Simulation summary

| Compound | Case | Functional | Remark | Transition-state Bader charge q of the reacting silicon atom [e] | Transition-state Bader charge q of the reacting fluorine atom [e] | Transition-state Bader charge q of the reacting oxygen atom [e] |
|---|---|---|---|---|---|---|
| α-cristobalite SiO2(101) at a single-silanol coverage of 4.9 groups/nm² | etch step (*O)3SiH + HF(g) + H2O(g) → (*O)3SiF + H2(g) + H2O(g) (HF replacing H, with H2O as the proton's relay), 1.63 nm² cell | r2SCAN+rVV10 | charges from the smooth valence density | 3.17 | -0.86 | -1.29 |